Computed values

an unsupported 12-cation-layer (101) slab cleaved from ferroelectric o-Hf0.5Zr0.5O2 (Pca21) (polar axis c, Hf and Zr in alternate planes, with 1 × (OH⁻ added on the positive face and H⁺ added on the negative face) per 37 Å² cell) was studied in LDA on r²SCAN+rVV10 geometries (remark: not checked against measurements; sensitive to the arrangement of H), where its vacuum-level shift on going from the negatively to the positively polarised face equals 0.31 eV.